ordered Ge0.75Si0.25 (P3m1), substitutional Sb on the Ge site (site 6 of 9), 1 out of 27 by LDA (remark: doubtful: it includes the strain energy of another functional's geometry) => energy of substitution 0.8 eV
Ag9In2Sn (P2/m), substitutional Mg on the Ag site (site 4 of 4), 1 out of 18 by r²SCAN => energy of substitution -0.4 eV
NbMoN2 (P-6m2), substitutional Mn on the Mo site, 1 out of 9 by r²SCAN+rVV10 => energy of substitution -1.8 eV
TiTaSi4 (F222), substitutional Zr on the Ti site, 1 out of 6 by PET-OMat-S (machine-learned potential) => energy of substitution 0.2 eV
ScGeSbTe4 (R3m), Mg substituting for Sb, 1 in 4 by rVV10 => energy of substitution -1.6 eV
NaLiNb2O6 (R3), Hg substituting for Li, 1 in 4 by GGA-PBE (remark: doubtful: it includes the strain energy of another functional's geometry) => energy of substitution 4.0 eV
SnSi5C6 (P3m1), B substituting for C (site 2 of 6), 1 in 24 by MACE-MPA-0+D3(BJ) (machine-learned potential) => energy of substitution 1.6 eV
ordered Sn0.25Ge0.75 (P3m1), substitutional Bi on the Ge site (next to 1 Ge and 3 Sn), 1 out of 27 by PBE+D3(BJ) => energy of substitution 0.9 eV